{"formula": "BiBO3", "sg": "Pnma", "case": "at 3 GPa", "xc": "PBEsol", "lattice parameter a [angstrom]": 5.629, "b lattice parameter [angstrom]": 5.046, "c-axis lattice parameter [angstrom]": 7.989, "density [g cm⁻³]": 7.838, "mean nearest-neighbour distance [angstrom]": 1.569, "average distance from the Bi site to its 9 nearest neighbors [angstrom]": 2.518}